Computed values

Formula, Symmetry, System, Theory, Remark, Result
one N2 molecule on free-standing monolayer 1H-MoS2 with one Mo vacancy, -, -, RPBE-D3(0) on r²SCAN+rVV10 geometries, r2SCAN+rVV10 missed its lab check on the few such cases measured, "adsorption energy (in its physisorption well, negative if bound) -0.105 eV"
SiO2 on the {0001} faces of 4H-SiC, -, Si atom (bonded to 4 C at 1.84 to 1.99 Å; bonded to the added C; 3.2 Å into the 4H-SiC from the interface at the Si face (0001) of 4H-SiC) at interstitial C (charge +2; 4.2 Å into the 4H-SiC from the interface at the Si face (0001) of 4H-SiC) in a stack, r²SCAN ΔSCF on HSE06 geometries, atoms' shifts narrowly missed their lab check; one small model of the interface; a final state kept from drawing electrons into an empty level; the frozen core made Si's shifts 12% too large in test molecules, core-level Si 2p binding-energy shift (relative to the mean line inside the 4H-SiC without the defect) 1.53 eV
one Pt atom on free-standing monolayer 1H-MoS2 with a vacancy of one Mo and three of its S neighbours (cut from the upper face), -, at the transition state for passing through, r²SCAN+rVV10, -, height above the sheet's mid-plane 1.26 Å; Bader charge of Pt -0.16 e; Hirshfeld moment of Pt 0.00 μB; net spin moment 0 μB; shortest Pt-S distance 2.27 Å; shortest Pt-Mo distance 2.68 Å
bare monoclinic-phase HfO2 (-111) substrate, -, "O atom (bonded to H and C, and to Hf of the surface) of intact adsorbed acetic acid, coverage 0.76 per nm²", PBEsol ΔSCF on r²SCAN+rVV10 geometries, "its lab check passed, but had no case like this; at best metastable, as a reacted form is lower", "core-level O 1s binding energy (from the vacuum level of the adsorbate-free surface, calibrated to one measured line) 538.11 eV; core-level O 1s binding-energy shift (relative to the substrate's own line) 2.46 eV"
AlH(CH3)F* → AlH(CH3)* + F* on Al/Ir-terminated IrAl(110), -, -, RPBE//rev-vdW-DF2, the saddle has no imaginary mode on a rigid slab, energy of the transition state relative to the gas-phase reactant -1.37 eV
unpassivated clean InN(10-10) surface, -, "reaction Mg(C5H5)2(g) → MgC5H5* + C5H5* (dissociative adsorption; MgC5H5 goes to the N atom and C5H5 to the In atom) at two bonded surface atoms (bare In and bare N), 1.61 nm² cell", transition-state theory on rev-vdW-DF2//r²SCAN+rVV10, r2SCAN+rVV10 missed its lab check on barriers; a higher saddle may lie on the way; the saddle covers only a later part of the step; the saddle may be that of another motion, "log10 of the rate constant of crossing the barrier in s⁻¹ (from an intermediate, 400 °C) 7.3; log10 of the rate constant of crossing the barrier in s⁻¹ (from an intermediate, 550 °C) 8.3; log10 of the rate constant of crossing the barrier in s⁻¹ (from an intermediate, 700 °C) 9.1"
isolated neutral Rb–Pt diatomic system, -, "lowest electronic state found, relative to the separate atoms", scalar-relativistic Hartree-Fock, "not checked against measurements; lacks spin-orbit coupling, which matters here", interaction energy (1.1 Å apart) 150.4 eV; interaction energy (1.2 Å apart) 95.81 eV; interaction energy (1.3 Å apart) 61.54 eV; interaction energy (1.4 Å apart) 39.63 eV; interaction energy (1.5 Å apart) 25.46 eV; interaction energy (1.6 Å apart) 16.29 eV
"a-Si2N2O with NH2, OH and NH surface densities of 1.7, 3.4 and 3.4 nm⁻²", -, "reaction O-H* + MoF6 → O-MoF5* + HF, 1.18 nm² cell, gas at 10 Pa", transition-state theory on HSE06-D3(BJ)//r²SCAN+rVV10, r2SCAN+rVV10 missed its lab check on sticking probabilities; includes a surface proton's move; its edge-sharing tetrahedra may be unusually reactive; one patch of a glass that a learned potential made; the slab has a lower form, "log10 of the net rate per site in s⁻¹, ignoring competing reactions (150 °C) 2.7; log10 of the net rate per site in s⁻¹, ignoring competing reactions (250 °C) 1.9; log10 of the net rate per site in s⁻¹, ignoring competing reactions (350 °C) 1.4; log10 of the net rate per site in s⁻¹, ignoring competing reactions (450 °C) 1.0"
gas-phase dissociation Si(NH2)(OMe)2 → Si(NH2)(OMe) + OCH3, -, -, PBE0-D3(BJ)//ωB97X-D3(BJ), not checked against measurements, bond dissociation energy at 0 K 2.74 eV
the gas-phase dissociative ionization e⁻ + ZnEtBr → ZnEt⁺ + Br + 2 e⁻, -, -, r²SCAN-D4//ωB97X-D3(BJ), not checked against measurements, thermochemical threshold energy at 0 K 11.17 eV
Y on the Hf sublattice paired with a missing O atom at the 180° ferroelectric domain wall on (100) in polar orthorhombic (Pca2₁) HfO2, -, "with the tetragonal pattern reversed and the polar layers in register, charge +1, defect at (0, 0, 0) and (-0.25, -0.25, 0.25) of the non-polar parent's cell, 3-fold O site, one defect per 51 Å² of wall", r²SCAN+rVV10, -, shortest bond of Y (at its best place at the wall) 2.16 Å; Bader charge of Y (at its best place at the wall) 2.23 e; shortest bond of Y (in its preferred domain) 2.17 Å; Bader charge of Y (in its preferred domain) 2.22 e
oxidation of the In–Sb bond in the InSb cluster model In(OH)2(H2O)-SbH2 by H2O2 in aqueous solution, -, "3 further explicit waters, etchant at 1 mol/L, multistep oxidation", ωB97M-V/C-PCM//B3LYP-D4, "this method missed its lab check; probably too high, as this functional overestimates saddles with a long O-O bond; includes the metal's uptake of water; the metal may hold too few waters", "Gibbs energy of the second transition state relative to the separated reactants (Sb-O forms, In-Sb breaks, O-O breaks and H transfer, 25 °C) 99.4 kJ/mol"
vaporization of solid Nb2Cl10 to Nb2Cl10(g), -, "molecular crystal, space group C2/m, 3 formula units per primitive cell", rev-vdW-DF2, this method missed its lab check on differences between like compounds; this functional's sublimation energies depend on the pseudopotentials, static sublimation energy (no vibrations) 123.3 kJ/mol; sublimation enthalpy at 298 K 118.2 kJ/mol; energy to separate the crystal into unrelaxed molecules 123.8 kJ/mol; energy change of a free molecule on relaxing from its shape in the crystal -0.5 kJ/mol
Cl:Si(001)-2×1, -, "band of the antisymmetric Si-Cl stretch of Cl bonded to Si (2 modes per cell) at the reacting site after the step SiCl2(g) + Cl* → SiCl3* (at a surface Si atom), 2.4 nm² cell", r²SCAN+rVV10, "not checked against measurements; this method's intensities are noisy on Si and Ge, and weak ones by twofold or more; the product may have lower forms", "infrared intensity (per cell, field normal to the surface) 31 km/mol"
bare Ru(0001), -, "HfCl4 adsorbed on a full inhibitor layer of butanal (bound by butanal → C4H7O* + ½ H2; 3.8 per nm²), 1.57 nm² cell", r²SCAN+rVV10, it binds more strongly between the inhibitors, shortest distance from the molecule's Cl to an inhibitor's H 2.87 Å; height of the precursor's Hf above the undisturbed layer's top heavy atom 2.0 Å; net Bader charge of the adsorbed molecule 0.01 e
"N substituting for O, with extra H, close to the interface of amorphous Al2O3 with bixbyite-type In2O3(001)", -, 2.5 Å into the bixbyite In2O3 from interface 1, HSE, one site in one model; the passivant doesn't stay bonded at the defect, "net spin moment (charge state +3) 1 μB; largest Hirshfeld spin of one atom, on N (charge state +3) 0.60 μB"
"C54 TiSi2(100) with a flat, clean surface", -, "primitive surface cell, with a the shortest axis and c the longest", LAK + Boltzmann transport, the same calculation in r2SCAN missed its lab check on pure metals, "diffuseness 1 - p of electron scattering (share of drift momentum lost, 0 if specular) 0.419; added resistivity times thickness per surface of a thick film (averaged over current directions) 10.90 μΩ cm nm; added resistivity times thickness per surface of a thick film (current along [010]) 10.06 μΩ cm nm; added resistivity times thickness per surface of a thick film (current along [001]) 11.74 μΩ cm nm; diffuseness 1 - p of electron scattering (share of drift momentum lost, 0 if specular) (before relaxation) 0.397; added resistivity times thickness per surface of a thick film (if it were fully diffuse) 26.01 μΩ cm nm"
aluminum (Al), No. 225, "randomly distributed substitutional P on Al sites, 5.8 per 100 lattice sites", LDA on PBEsol geometries, -, density of states at the Fermi level 0.39 states/(eV atom)
IGZO (InGaZnO4), No. 10, "Ag_Ga center, Ga and Zn ordered in rows, charge +1, spin 1/2, about Cs symmetry, nucleus: O with 2 Zn at 1.99 to 2.00 Å, 1 Ga at 2.14 Å and 1 Ag at 2.25 Å, with the most spin", r²SCAN on HSE06 geometries, -, quadrupole coupling eQVzz/h of ¹⁷O -9.24 MHz; net spin on the atom (in its Voronoi cell) 0.484 electrons
the gas-phase dissociative ionization e⁻ + SiMe3Et → SiMe2Et⁺ + CH3 + 2 e⁻, -, -, CCSD(T)//ωB97X-D3(BJ), not checked against measurements, thermochemical threshold energy at 0 K 10.11 eV
"aqueous conversion of [TaO(C4H5O4)(OH)2(H2O)2] (distorted octahedral, singlet, ligand bound by 1 carboxyl O, protonated at carboxyl O) to [Ta(C4H4O4)(OH)3(H2O)] (octahedral, singlet, ligand bound by 2 carboxyl O)", -, "balanced by liquid water; ligand, in any protonation state: succinate", r²SCAN-D4/SMD//B3LYP-D4 with no outer waters, not checked against measurements, standard Gibbs energy change at 25 °C 5.1 kJ/mol
a-In-Zn-O (cation ratio In:Zn = 1:3), -, "Zn atom (neighbours O at 2.04, 2.04, 2.07 and 2.08 Å; H at 1.68 Å; nearest metal Zn at 2.72 Å; 1.68 Å from the defect) at interstitial H (charge -1; as H on metal; nearest metals Zn at 1.7 Å, Zn at 1.7 Å, Zn at 2.6 Å, In at 3.0 Å and Zn at 3.1 Å)", HSE06 on r²SCAN geometries, such values missed their lab check; a learned potential made the glass; usually not the lowest form at this charge; includes a lasting rearrangement of the glass, quadrupole coupling C_Q of ⁶⁷Zn 18.5 MHz; field-gradient asymmetry η 0.57
surface decomposition of SiCl3I* to SiCl2I* + Cl* on the Si termination of TaSi2(10-12), -, -, r²SCAN+rVV10//rev-vdW-DF2, the same calculation in rev-vdW-DF2 missed its lab check, activation barrier from the adsorbed reactant 0.50 eV; energy of the transition state relative to the gas-phase reactant 0.00 eV
an adlayer of atomic C on Al/Ni-terminated NiAl(110), -, 0.94 nm² cell, rev-vdW-DF2, not checked against measurements, "mean formation energy per adsorbate (1.1 per nm², against CH4(g) and H2(g)) 2.02 eV; mean formation energy per adsorbate (4.3 per nm², against CH4(g) and H2(g)) 2.45 eV"